| Formula | Space group | Case | Method | Cell volume per atom [Å³ per atom] |
|---|---|---|---|---|
| Pt1 Se6 Ti2 | C2/m, monoclinic | under 4.5 GPa pressure | r2SCAN+D3(BJ) | 20.3 |